DFT results

Calculations on the TaO (310) surface [Pm-3m, No. 221] with DFT (r2SCAN) yield a work function of 3.54 eV.

Calculations on Hg₅CdS₆ [Cm, No. 8] with hybrid DFT (HSE06) yield a theoretical band gap Eg of 0.63 eV.